First-principles data

TiN(001)/m-HfO2(010)/TiN(001) stack with an interstitial H (in monoclinic HfO2, 7.8 Å from the outermost electrode plane at interface 1, 9.4×10¹³ cm⁻²) was studied in DFT (r2SCAN) (remark: one site in one model), where its defect charge state in electronic equilibrium with the electrode equals -1 e, its electrons donated by the defect to the electrode (Bader) equals -0.42, its hydrogen Bader charge equals -0.56 e and its closest-neighbor bond length of the H atom, to Hf equals 1.93 Å.